DFT results

Within r2SCAN+rVV10, Na3Tl3CaI8 (sodium thallium calcium iodide) (R-3m) is found to have a F_vib(50 K) of 11 meV/atom, a F_vib(100 K) of 0.0 meV/atom, a F_vib(200 K) of -38 meV/atom, a F_vib(298 K) of -88 meV/atom, a F_vib(600 K) of -287 meV/atom and a F_vib(1000 K) of -611 meV/atom.